Computed values

We ran r2SCAN+rVV10 on one Pd atom on a free-standing InSe monolayer missing one Se atom from its upper face (at its deepest site) and found that its Pd magnetic moment (Hirshfeld) is 0.00 μ_B and its spin moment of the whole cell (N↑ − N↓) is 0 μ_B.